1. bare Ru(0001), reaction HfCp(OMe)3 → C8H13HfO3* + H* (by C-H scission; HfCp(OMe)3 = (cyclopentadienyl)trimethoxohafnium) at a full inhibitor layer of bis(dimethylamino)dimethylsilane (bound by SiMe2(NMe2)2 → SiC6H17N2* + ½ H2; 1.9 per nm²), 1.57 nm² cell: r2SCAN+rVV10 (remark: an unconfirmed saddle) QTAIM charge of the reacting C atom at the transition state 0.39 e, QTAIM charge of the reacting H atom at the transition state -0.06 e